First-principles data

gaseous AlF3(OMe2), name: (dimethyl ether)trifluoroaluminium / ωB97X-D3(BJ) / zero-point energy: 2.478 eV
BH2Br* → BH2* + Br* on Mo(110) / RPBE//rev-vdW-DF2 (remark: not checked against measurements) / reaction energy (each species adsorbed separately): -0.95 eV
amorphous InGaZnO4 of low density (4.75 g/cm³), O atom (bonded to 1 In and 2 Ga at 1.82 to 2.09 Å) (the lower in coupling of 2 such), defect-free, quenched sample 3 / HSE06 on r2SCAN geometries (remark: such values missed their lab check; a learned potential made the glass) / quadrupole coupling C_Q of ¹⁷O: 3.97 MHz
amorphous Ga-Zn oxide (Ga:Zn = 1:1), Ga atom (neighbours O at 1.82, 1.84, 1.84 and 1.95 Å; nearest metal Ga at 2.89 Å; 3.9 Å from the defect) at an O vacancy (charge +1; the missing O was bonded to 2 Ga and 1 Zn; nearest metals Ga at 1.8 Å, Zn at 2.0 Å, Ga at 2.7 Å, Ga at 3.5 Å and Ga at 3.6 Å) / LAK on r2SCAN geometries (remark: a learned potential made the glass; this form is never the stable one in HSE06) / net s spin on the atom (in its PAW sphere): 0.001 electrons / net p spin on the atom (in its PAW sphere): -0.001 electrons / net d spin on the atom (in its PAW sphere): 0.001 electrons
the reaction Ru(acac)3* + H* → Ru(acac)2* + Hacac* on Ru(0001), Hacac: acetylacetone (enol), acac: acetylacetonate / harmonic transition-state theory on rev-vdW-DF2 (remark: this method missed its lab check on barriers; an adsorbed state has a lower form, perhaps behind a barrier; only an estimate, as no saddle converged) / log10 of the forward rate constant in s⁻¹ (200 °C, per site at unit coverages): 2.9 / log10 of the forward rate constant in s⁻¹ (300 °C, per site at unit coverages): 4.7 / log10 of the forward rate constant in s⁻¹ (400 °C, per site at unit coverages): 6.0
surface reaction Al(CH3)* + H* = Al* + CH4* on the Al/Ir-terminated (110) facet of IrAl / harmonic transition-state theory on RPBE//rev-vdW-DF2 / log10 of the forward rate constant in s⁻¹ (200 °C, per site at unit coverages): -9.7 / log10 of the forward rate constant in s⁻¹ (300 °C, per site at unit coverages): -5.9 / log10 of the forward rate constant in s⁻¹ (400 °C, per site at unit coverages): -3.3 / log10 of the backward rate constant in s⁻¹ (300 °C, per site at unit coverages): 1.8
an isolated pair of neutral O atoms, lowest electronic state found, relative to the separate atoms / scalar-relativistic ωB97M-V (remark: not checked against measurements) / interaction energy (0.8 Å apart): 14.09 eV / interaction energy (0.9 Å apart): 2.722 eV / interaction energy (1 Å apart): -2.654 eV / interaction energy (1.1 Å apart): -4.839 eV
the aqueous conversion of [Te(C6H5O7)(OH)4]⁻ (octahedral, singlet, ligand bound by 1 alcohol O and 1 carboxyl O, protonated at carboxyl O) to [TeO(C6H6O7)(OH)3]⁻ (octahedral, singlet, ligand bound by 1 alcohol O and 1 carboxyl O, protonated at carboxyl O ×2), balanced by liquid water; ligand, in any protonation state: citrate / ωB97M-V/SMD//B3LYP-D4 with no outer waters (remark: not checked against measurements) / standard Gibbs energy change at 25 °C: 1.4 kJ/mol
methylated amorphous SiO2 (a model of SiOCH), with 2.8 Si-CH3 and 1.4 OH per nm², reaction O-H* + RuCp2 → O-Ru(C5H5)* + CpH (RuCp2 = bis(cyclopentadienyl)ruthenium) at a full inhibitor layer of acetic acid (bound by AcOH + OH* → C2H3O2* + H2O; 0.7 per nm²), 1.45 nm² cell, gas at 10 Pa / transition-state theory on r2SCAN+rVV10 (remark: not checked against measurements; one patch of a glass that a learned potential made; the slab may have a lower form; with estimated vibrations) / Arrhenius activation energy of the reaction from the adsorbed state (250 °C): 2.39 eV / log10 of the prefactor of the reaction from the adsorbed state in s⁻¹ (250 °C): 12.0 / log10 of the rate constant of the reaction from the adsorbed state in s⁻¹ (250 °C): -11.0 / log10 of the reverse rate constant in s⁻¹ (250 °C): 6.8 / Arrhenius activation energy of desorption of the gaseous product (250 °C): 1.38 eV / log10 of the prefactor of desorption of the gaseous product in s⁻¹ (250 °C): 18.6
3C-SiC (space group F-43m) doped with 3.0×10²¹ cm⁻³ Sb occupying 6.25% of the Si sites, regularly spaced neutral dopants, constrained to the pristine r2SCAN cell, no SO coupling / LAK on r2SCAN geometries (remark: the same calculation in HSE06 missed its lab check) / calculated change in the band gap (undoped host with as many electrons in jellium): -0.103 eV / optical effective mass (undoped host with as many electrons in jellium): 0.414 m_e / unscreened plasma energy (undoped host with as many electrons in jellium): 3.17 eV
4H-SiC (P63mc) with Al on 0.781% of the Si sites (3.8×10²⁰ cm⁻³), periodic array of neutral dopants, site beside 4 C (hexagonal), at the undoped r2SCAN lattice, site symmetry 3m, no spin-orbit coupling / TASK on r2SCAN geometries (remark: the same calculation in HSE06 missed its lab check; another form is close in energy, and other methods may prefer it) / optical effective mass of the holes: 1.18 m_e / unscreened plasma energy: 0.664 eV
amorphous In-Ga-Zn-O (In:Ga:Zn = 4:2:3), O atom (bonded to 3 In and 1 Zn; 3.47 Å from the defect) at interstitial H (charge -1; as a hydroxyl; nearest metals In at 2.6 Å, In at 2.8 Å, Zn at 2.8 Å, In at 2.9 Å and Zn at 3.0 Å) / r2SCAN meta-GGA (remark: such values missed their lab check; a learned potential made the glass; it may ionize in a larger cell; metals trap two of the electrons, and in HSE06 such forms are almost never as stable as charge +1) / quadrupole coupling C_Q of ¹⁷O: 2.69 MHz / field-gradient asymmetry η: 0.25
amorphous Al2O3 with 7.2 F per nm², surface Al atom (bonded to 2 O and F, and to C of the adsorbate; 0.9 Å below the adsorbate-free surface's top heavy atom) beside reacted AlMe3 (split into C2H6Al (on F) and CH3 (on Al)), coverage 0.90 per nm² / r2SCAN ΔSCF on r2SCAN+rVV10 geometries (remark: its lab check passed, but had no case like this; one small patch, and a learned potential made the glass; the surface is metastable, as it has a lower form; its calibration, in a metal, may not carry over; other products may be lower) / core-level Al 2p3/2 binding energy (from the vacuum level of the adsorbate-free surface, calibrated to one measured line): 80.72 eV
zinc-blende-type GaN alloyed with Zr, with cation-site fractions of 18.8% Zr and 6.25% compensating vacancies, σ = 0, single SQS configuration, Ga36Zr9N48 / r2SCAN+rVV10 (remark: not checked against measurements) / lattice constant a: 4.560 Å
adsorbed CH3O on Rh(111) with preadsorbed Cl at 6.0 atoms/nm², supercell area of 1.01 nm² / RPBE//rev-vdW-DF2 (remark: the same calculation in rev-vdW-DF2 missed its lab check on clean surfaces) / formation energy (against CH4(g), H2O(g) and H2(g)): 2.15 eV / change in adsorption energy from the clean surface (positive if weaker): 0.48 eV
HBr adsorbed on the clean β-Mo2N(001) surface, coverage 0.69 per nm², reacted: split into Br (on Mo) and H (on Mo), 1 Br-H bond opened / vdW-DF2 (remark: the same calculation in r2SCAN+rVV10 missed its lab check; the surface is metastable, as it has a lower form; other products may be lower) / reactive adsorption energy from the gas (negative if exothermic): -2.42 eV